HSE12s predicts that VWIrRh5 in Amm2, #38 has a DOS within ~0.4 eV of E_F of 0.488 states/eV per atom and a formation energy referenced to the Amm2 phases of W2IrRh5 and V2IrRh5 of -4.508 meV atom⁻¹.